| formula | symmetry | case | method | remark | result |
|---|---|---|---|---|---|
| TaRe2Al | Fm-3m | - | DFT (r2SCAN) | - | formation energy -0.3 eV/atom |
| Sr2ReO4 | I4/mmm | - | hybrid DFT (HSE06) | - | calculated least direct gap 2.79 eV; density 7.20 g/cm³; energy above competing phases -3 meV/atom |
| MgCoNi | Imma | double counting: fixed, bands: r2scan, kelvin: 600 | r²SCAN+DMFT at 600 K with a fixed double counting | - | magnetic ions' share of the states at the poorer edge of the gap by DMFT, taken as 0 if there is no gap or a wide band sets it 0.00 % |
| Hg3IrO6 | R-3c | - | DFT (r2SCAN) | - | net magnetic moment 0.0 μB/atom |
| ordered TiGe0.5Si0.5 | Amm2 | - | DFT (r2SCAN) | - | density 5.32 g/cm³; cohesive energy 5.17 eV/atom; states at Fermi level 0.306 per eV per atom |
| NiNbF8 | C2/m | - | r²SCAN+U+rVV10 | the magnetic order is undecided | net magnetic moment 0.0 μB/atom |
| KAg2F6 | P4/m | - | DFT (r2SCAN) | - | formation energy -1.7 eV/atom |
| Li4PbO4 (lithium orthoplumbate) | Cmcm | - | a fit to the RPA's screening (on r²SCAN's bands) | - | inverse range of the screening 1.29 Å⁻¹ |
| Nb7C2 | P21 | - | DFT (r2SCAN) | - | formation energy -0.4 eV/atom |
| NaCaCd2GeBi | P21/m | - | DFT (r2SCAN) | - | volume 26 Å³/atom |
| CaTaWC | Amm2 | - | DFT (r2SCAN) | - | formation energy -0.2 eV/atom |
| Zn2Co3MoS8 | P-43m | (100) surface, no spin | DFT (r2SCAN) | may be polar | surface energy 0.9 J/m2 |
| LiMg8Mn2ScV3O15 | Cm | - | r²SCAN+U | - | energy above competing phases 41 meV/atom |
| Sr2HfS4 | I-42d | - | r²SCAN+rVV10 | - | formation energy -2.0 eV/atom |
| Cu2NiSiS4 | Fmm2 | - | DFT (r2SCAN) | - | formation energy -0.5 eV/atom |
| RbCrV2O7 | P2/c | - | r²SCAN+U | the magnetic order is undecided | largest atomic moment 2.38 μB; magnetisation 0.25 T; lead of parallel spins over the best other order 0.0 meV per magnetic atom |
| Cu2Co3O4 | Pca21 | - | r²SCAN+U | - | volume 12 Å³/atom |
| Na4Ni3AuF12 | P21/c | - | DFT (r2SCAN) | - | largest atomic moment 1.67 μB; magnetisation 0.00 T; lead of parallel spins over the best other order -31 meV per magnetic atom |
| Cu2ZnFeAl3Te8 | Cmm2 | - | hybrid DFT (HSE06) | - | calculated band gap 1.1 eV |
| BiAlSe2F4 | P21/c | - | r²SCAN+rVV10 | - | volume 17 Å³/atom |
| (211)-oriented fluorite-type platinum dialuminide surface | Fm-3m | - | DFT (r2SCAN) | - | work function 4.2 eV |
| TiTa2AgZnSn2Ge | Cm | - | DFT (r2SCAN) | the magnetic order is undecided | largest atomic moment 0.33 μB; magnetisation 0.01 T; size of the spin polarisation at Fermi level 6 %; lead of parallel spins over the best other order 1 meV per magnetic atom |
| FeRuO4 | Pnc2 | - | DFT (r2SCAN) | - | bulk modulus 209 GPa |
| Ni3BiN | Cmcm | - | r²SCAN+rVV10 | - | volume 13 Å³/atom |